r²SCANh gives TiSiN$_{2}$O [Cc] a theoretical widest gap in the density of states around E$_{F}$ of 3.626 eV and a theoretical E$_{LUMO}$ − E$_{HOMO}$ of 3.626 eV.

r²SCAN+rVV10 predicts that Sb incorporated on the Ge sublattice (site 5 of 5) in GeC [Cm] (1 in 15) has a theoretical widest gap in the density of states around E$_{F}$ of 2.124 eV and a theoretical E$_{LUMO}$ − E$_{HOMO}$ of 0.000 eV.